DFT results

trigonal HfPtS3Te (space group No. 156) by HSEsol -> theoretical minimum vertical band gap 1.542 eV
LiAgHgSiTe4 (space group Pc) by M11 -> theoretical minimum vertical band gap 5.277 eV
rhombohedral AlInO3 (space group No. 161) by DD-r²SCANH -> theoretical minimum vertical band gap 5.375 eV
cubic AlIrLiTa (space group No. 216) by HISS -> theoretical minimum vertical band gap 2.347 eV, harmonic average of the effective mass of holes over crystal directions 0.322 m_e
monoclinic AgLi5O4 (space group No. 12) by SCAN -> theoretical minimum vertical band gap 1.791 eV
tetragonal H4PdSr2 (space group No. 139), at the lattice parameters of Ca2PdH4 by DFT-PBEsol -> theoretical minimum vertical band gap 1.313 eV
cubic Na2O (space group No. 227), (111) biaxial strain, ε = -2% by r²SCAN+D3(BJ)-ATM -> theoretical minimum vertical band gap 1.516 eV
ZnGa2SSe3 (space group P1) by DFT (r2SCAN) -> theoretical minimum vertical band gap 2.183 eV
orthorhombic BaPdS2 (space group No. 63), (001) biaxial strain, ε = -3% by DFT-PBEsol -> theoretical minimum vertical band gap 0.406 eV
rhombohedral C7Si4Ti3 (space group No. 160), +2.4% biaxial strain in (0001), no Poisson relaxation by hybrid DFT (HSE06) -> theoretical minimum vertical band gap 2.030 eV
monoclinic CdI3 (space group No. 5), (100) biaxial strain, ε = +2.4% by DFT-PBEsol -> theoretical minimum vertical band gap 2.023 eV
trigonal CdSe2Te4Zn5 (space group No. 156) by hybrid DFT (HSE06) -> theoretical minimum vertical band gap 1.193 eV, harmonic average of the effective mass of holes over crystal directions 0.358 m_e
monoclinic Al2Li2S6Si (space group No. 9) by hybrid DFT (HSE06) -> theoretical minimum vertical band gap 4.026 eV, harmonic average of the effective mass of holes over crystal directions 0.941 m_e
SrAsH (space group R3m), -0.75% biaxial strain in the (0001) plane by B1WC -> theoretical minimum vertical band gap 2.459 eV, median optical transition energy E_med 5.364 eV
monoclinic C7H6N2 (space group No. 4), under 1.5 GPa pressure by rVV10 -> theoretical minimum vertical band gap 3.270 eV
orthorhombic Mg2Se2Sn3Te3 (space group No. 71), (001) biaxial strain, ε = +1.5% by hybrid DFT (HSE06) -> theoretical minimum vertical band gap 0.817 eV, total energy per atom referenced to zero strain 3.620 meV atom⁻¹, avg. in-plane stress (+ = tension) 1.417 GPa
triclinic C4H5NO4Se (space group No. 2), +0.8% [010] uniaxial strain by rVV10 -> theoretical minimum vertical band gap 2.505 eV
C7H9N (space group Fdd2) by HSE06+D3 -> theoretical minimum vertical band gap 5.328 eV
orthorhombic Cu2Se4SiZn (space group No. 31) by SOGGA11-X -> theoretical minimum vertical band gap 3.652 eV, median optical transition energy E_med 8.329 eV [expt.: smallest direct gap = 2.35 eV (wurtz-stannite, 300 K)]
KAs4N3O6 (space group P6/mmm) by DD-r²SCANH -> theoretical minimum vertical band gap 5.633 eV, median optical transition energy E_med 9.992 eV
triclinic C12H12N2O2 (space group No. 2), under 3 GPa pressure by HISS+SOC -> theoretical minimum vertical band gap 0.776 eV
rhombohedral As6Ga3In4Sb (space group No. 160) by HISS+SOC (remark: doubtful: the gap is so narrow that the bands may be crossed or inverted) -> theoretical minimum vertical band gap 0.137 eV
orthorhombic AlInSe3 (space group No. 36), (010) biaxial strain, ε = +1.5% by HSE06+D3 -> theoretical minimum vertical band gap 2.039 eV, total energy per atom referenced to zero strain 3.863 meV atom⁻¹, avg. in-plane stress (+ = tension) 1.610 GPa
monoclinic CHgN2 (space group No. 14), under 2 GPa pressure by hybrid DFT (HSE06) -> theoretical minimum vertical band gap 3.223 eV
HfZrSi4C6 (space group Cm) by SG4 -> theoretical minimum vertical band gap 0.248 eV
monoclinic Cd2HgSSe2 (space group No. 8) by DD-RSH-CAM -> theoretical minimum vertical band gap 1.313 eV
rhombohedral HgNa4P2 (space group No. 166) by B3LYP -> theoretical minimum vertical band gap 2.242 eV
trigonal HfS6Zr2 (space group No. 164) by hybrid DFT (HSE06) -> theoretical minimum vertical band gap 1.017 eV
trigonal Bi2Li2Th (space group No. 164), under 3 GPa pressure by HSE12+SOC (remark: doubtful: the gap is so narrow that the bands may be crossed or inverted) -> theoretical minimum vertical band gap 0.680 eV
rock-salt PbTe by hybrid DFT (HSE06) -> theoretical minimum vertical band gap 1.180 eV [expt.: smallest direct gap = 0.32 eV (rocksalt, 300 K)]
rhombohedral ordered Mg0.5Cd0.5Se0.5Te0.5 (space group No. 160) by DD-RSH-CAM -> theoretical minimum vertical band gap 2.067 eV
rhombohedral F6Li2Pb (space group No. 146) by WC -> theoretical minimum vertical band gap 3.482 eV